DFT results

At the r2SCAN ΔSCF on r2SCAN+rVV10 geometries level, a surface O atom (bonded to W of the adsorbate; 2.8 Å above the adsorbate-free surface's top heavy atom) beside reacted WF6 (split into F5OW (with O from the slab, on Hf) and F (on Hf)) on clean m-HfO2(001) (θ = 0.95 nm⁻²) (remark: its lab check passed, but had no case like this; the surface is metastable, as it has a lower form; other products may be lower) shows an O 1s BE shift from the substrate line (initial-state part only) of 2.02 eV.
According to r2SCAN ΔSCF on r2SCAN+rVV10 geometries, an O atom (in O2; bonded to O, and to Si of the surface) of reacted O2 (turned into CH3O2 (with CH3 from the slab, on Si)) on α-cristobalite SiO2 (101) with a trimethylsiloxy grafting density of 2.4 nm⁻² and a surface OH density of 2.4 nm⁻² (θ = 0.61 nm⁻²) (remark: not checked against measurements; one of several forms of this termination; other products may be lower) has an O 1s initial-state shift vs. O bound to 2 H in H2O(g) of 1.08 eV.